DFT results

Task: estimate the PBE result for a (100)-cut slab of O₂Si (≈8 Å thick, O → S substitution at the outermost O sites).
Answer: ionization energy 6.6 eV

Q: What does r2SCAN give for Mn substituting for Fe in BaFe2Al9 [P6/mmm] (1 in 4)?
A: The density of states within about 0.4 eV of the Fermi level is 0.402 states/eV per atom, the spin polarisation near the Fermi level is -38.27 %, the net spin moment of the cell is 4.309 μB and the largest spin moment on one atom is 2.399 μB.

Task: estimate the HSE06 result for the (110) face of AlN₂Sc [P4/mmm, No. 123] (12.9-Å-thick slab).
Answer: calculated band gap 2.4 eV

Q: What does PBE give for the (101̄0) face of wurtzite AlSb [P6₃mc, No. 186] (3.8-Å-thick slab)?
A: The ionization energy is 5.2 eV.
As measured, AlSb (phase not stated) has an ionisation energy of 5.22 eV (photothreshold).

Q: What does PET-OMat-S (machine-learned potential) give for Sb_Si in Ge₄SiSn₃ [P3m1, No. 156] (substituted fraction x = 1/4)?
A: The substitution energy is -0.1 eV.

Q: What does RPBE give for the (0001) face of C40 NbSi₂ (6.6-Å-thick slab) (remark: doubtful: it includes the strain energy of another functional's geometry)?
A: The surface energy is 2.1 J/m2.

Task: estimate the LDA result for As₂Au₂P [C2/m, No. 12] (remark: doubtful: it includes the strain energy of another functional's geometry).
Answer: formation energy 0.1 eV/atom

Q: What does PBE give for the (001) face of galena (PbS) [Fm3̄m, No. 225] (15.0-Å-thick slab)?
A: The electron affinity is 3.5 eV.
Measurements on PbS (Fm-3m) find an electron affinity of 4.6 eV (300 K).

Task: estimate the r2SCAN result for the (001) face of B1 BrNa (15.1-Å-thick slab) (remark: doubtful: it includes the strain energy of another functional's geometry).
Answer: surface energy 0.2 J/m2
In the lab, it shows a surface energy of 0.178 J/m² ((001) face, extrapolated to 0 K, cleavage or contact angle).

Q: What does r2SCAN give for GeLi₂SSe₂ [Cc, No. 9] (remark: doubtful: it includes the strain energy of another functional's geometry)?
A: The energy of mixing from Li2GeS3 and Li2GeSe3 in the Cc structure is 19.92 meV/atom.

Q: What does LDA give for neutral Cuᵢ in MgTe [F4̄3m, No. 216] (32-atom simulation cell) (remark: doubtful: the moment doesn't fit the electron count, so bands are partly filled on this k-mesh)?
A: The net spin moment of the cell is 0.623 μB and the largest spin moment on one atom is 0.092 μB.

Task: estimate the PBEsol result for C_N (site 2 of 4) in GaIn₃N₄ [P3m1, No. 156] (substituted fraction x = 1/16).
Answer: lattice constant a 3.438 Å, lattice constant c 11.29 Å, mean distance from the doped site to its 4 nearest neighbours 2.145 Å and change in volume per atom 0.396 %